Computed values

| formula | case | theory | remark | log10 of the rate constant (s⁻¹) for reaction from the adsorbed state at 100 °C | log10 of the rate constant (s⁻¹) for reaction from the adsorbed state at 200 °C | log10 of the rate constant (s⁻¹) for reaction from the adsorbed state at 300 °C | log10 of the rate constant (s⁻¹) for reaction from the adsorbed state at 400 °C |
|---|---|---|---|---|---|---|---|
| (101) surface of α-cristobalite SiO2 with 4.9 Q³ silanols per nm² | reaction O-H* + TiCp(OMe)3 → O-Ti(C5H5)(OMe)2* + MeOH (first ligand exchange), 1.63 nm² surface cell | transition-state theory on r2SCAN+rVV10 | this method missed its lab check on barriers | 6.2 | 7.3 | 8.0 | 8.5 |